DFT results

When an O atom (neighbours In at 2.04 Å (which has 6 O), In at 2.08 Å (7 O), In at 2.10 Å (3 O); 2.97 Å from the defect) at an O vacancy with one H 2.5 Å away (charge -1; as H on metal; the missing O was bonded to 3 In; the metals nearest to the vacant site are In at 1.6 Å, In at 1.9 Å, In at 2.2 Å, Ga at 3.2 Å and In at 3.5 Å) in amorphous In-Ga oxide (In:Ga = 1:1) is calculated with r2SCAN ΔSCF (remark: not checked against measurements; a learned potential made the glass; metals trap two of the electrons, and in HSE06 such forms are almost never as stable as charge +1; without the cell's charged background, about 0.2 eV higher per unit of positive charge), the O 1s BE shift vs. mean O BE of the defect-free film is -0.70 eV.